formula; symmetry; functional; remark; elastic stiffness c11 [GPa]; elastic stiffness c12 [GPa]; elastic stiffness c13 [GPa]; elastic stiffness c33 [GPa]; elastic stiffness c44 [GPa]
trigonal CdPbSeTe; P3m1; PET-OMat-S (machine-learned potential); doubtful: the cell is unstable against strain in DFT; 39.70; 19.84; 19.16; 37.50; -7.36